r2SCAN run on melt-quenched amorphous SiScAlLaON (20.1 at.% Si, 8.9 at.% Sc, 5.8 at.% Al, 3.9 at.% La, 48.5 at.% O and 12.9 at.% N) (remark: a learned potential made the glass) finished: formation energy = -2.78 eV/atom